We ran DFT (r2SCAN) on C diffusion along the Σ5(210)[001] symmetric tilt GB in bcc Mo (remark: this method missed its lab check) and found that its Q along [001] (formation + migration) is 1.48 eV, its Q along [1-20] (formation + migration) is 1.92 eV, its change in diffusion activation energy from bulk to boundary (direction of lowest activation energy) is 0.16 eV and its segregation-corrected activation energy difference, Qgb + E_seg − Q_bulk (easiest direction) is -2.15 eV.
We ran DFT (PBEsol) on N grain boundary diffusion along the Σ9 (221)[1-10] symmetric tilt boundary in fcc Rh (remark: the same calculation in r2SCAN missed its lab check) and found that its Q along [1-10] (formation + migration) is 0.65 eV, its Q along [11-4] (formation + migration) is 1.74 eV, its change in diffusion activation energy from bulk to boundary (direction of lowest activation energy) is -0.75 eV and its segregation-corrected activation energy difference, Qgb + E_seg − Q_bulk (easiest direction) is -1.84 eV.
When N diffusion along the Σ11 symmetric tilt grain boundary of fcc Ir with boundary plane (113) and tilt axis [1-10] is calculated with RPBE (remark: the same calculation in r2SCAN missed its lab check), the Q along [1-10] (formation + migration) is 1.05 eV, the Q along [33-2] (formation + migration) is 1.32 eV, the change in diffusion activation energy from bulk to boundary (direction of lowest activation energy) is -0.96 eV and the segregation-corrected activation energy difference, Qgb + E_seg − Q_bulk (easiest direction) is -1.39 eV.
When palladium diffusion along the Σ5 (210)[001] symmetric tilt grain boundary in fcc copper is calculated with DFT (PBEsol) (remark: the same calculation in r2SCAN missed its lab check), the Q along [001] (formation + migration) is 1.19 eV, the Q along [1-20] (formation + migration) is 1.28 eV, the change in diffusion activation energy from bulk to boundary (direction of lowest activation energy) is -1.02 eV and the segregation-corrected activation energy difference, Qgb + E_seg − Q_bulk (easiest direction) is -1.34 eV.
When H diffusion along the coincidence interface of Ru(0001) with N-terminated WC-type TaN(0001) (matched at 16:13 surface cells, rotated by 13.9°, TaN strained by 2.2% and 2.2%) is calculated with DFT (r2SCAN) (remark: this method missed its lab check; an idealized interface), the Q along [2-1-10] (formation + migration) is 0.67 eV, the Q along [01-10] (formation + migration) is 0.67 eV, the change in diffusion activation energy from bulk to boundary (direction of lowest activation energy) is 0.15 eV and the segregation-corrected activation energy difference, Qgb + E_seg − Q_bulk (easiest direction) is 0.19 eV.
When boron diffusion along the (11-22)[1-100] symmetric tilt grain boundary in hexagonal close-packed ruthenium is calculated with RPBE (remark: the same calculation in r2SCAN missed its lab check), the Q along [1-100] (formation + migration) is 2.75 eV, the Q along [11-2-3] (formation + migration) is 2.11 eV, the change in diffusion activation energy from bulk to boundary (direction of lowest activation energy) is 0.44 eV and the segregation-corrected activation energy difference, Qgb + E_seg − Q_bulk (easiest direction) is -0.97 eV.